Crystal; Space group; Functional; Al quadrupolar coupling constant CQ (absolute value) [MHz]; Highest Al NQR frequency [MHz]
tetragonal Tc2Al; #139; r²SCAN; 2.02; 0.605